Q: What does HSE06+D3 give for orthorhombic carbon diselenide (CSe2) (space group Pbcn, No. 60) (remark: doubtful)?
A: The average electron effective mass is 1.25 m_0.

Q: What does DFT-r2SCAN give for orthorhombic Cu6Co (space group Fmmm, No. 69)?
A: The formation energy per atom is 0.07 eV atom⁻¹.

Q: What does DFT-r2SCAN give for trigonal ZnCdMg2O4 (space group P3m1, No. 156) (+1.2% biaxial strain in the (0001) plane)?
A: The lattice parameter along the a axis is 3.365 Å, the c is 10.61 Å, the mass density is 4.636 g/cc, the mean distance to the closest neighbouring atom is 1.995 Å, the minimum first-shell distance around Zn is 1.968 Å and the distance from zinc to the furthest atom in its first coordination sphere is 2.014 Å.

Task: estimate the DFT-r2SCAN result for rhombohedral Ti2ZrHfN4 (space group R3m, No. 160) (at 9 GPa).
Answer: average DOS within approximately ±0.2 eV of the Fermi level 0.323 states/eV per atom

Task: estimate the DFT-PBEsol result for Ag2Bi2ZrO4Se2 (space group I4/mmm) (+1.5% biaxial strain in the (001) plane).
Answer: average electron effective mass 0.21 m_0

Q: What does MACE-MPA-0 (machine-learned potential) give for antiperovskite SnBa3O (-1.5% uniaxial strain along [001]) (remark: without LO-TO splitting)?
A: The highest-frequency Γ mode without LO–TO splitting is 151 cm^-1.

Q: What does DFT-r2SCAN give for orthorhombic AlRh3 (space group Pmmn, No. 59) (on the lattice of Cu3Al)?
A: The average DOS within approximately ±0.2 eV of the Fermi level is 0.704 states/eV per atom.

Task: estimate the GW (G₀W₀@PBE) result for cubic cesium hydride (CsH) (space group Fm-3m, No. 225) (on the lattice of RbH).
Answer: computed VBM–CBM gap 3.83 eV

Q: What does HSE06@PBE give for tetragonal Sn4LiNaCl10 (space group I422, No. 97) (at 2 GPa)?
A: The computed VBM–CBM gap is 3.57 eV.

Task: estimate the r²SCAN+D3(BJ) result for rhombohedral cadmium selenide (CdSe) (space group R-3m, No. 166).
Answer: average electron effective mass 0.11 m_0
In experiments on CdSe (P63mc), the electron mass is 0.13 m_e (at Γ).

Task: estimate the PET-OMAD-S+D3(BJ) (machine-learned potential) result for RbKSnCl6 (space group I-4).
Answer: G_VRH 7.78 GPa, VRH Young's modulus 20.55 GPa, C11 34.82 GPa, C12 7.84 GPa, C13 16.08 GPa and C33 23.06 GPa

Task: estimate the DFT (LDA) result for rhombohedral lead(II) bromide (PbBr2) (space group R-3m, No. 166).
Answer: average electron effective mass 0.42 m_0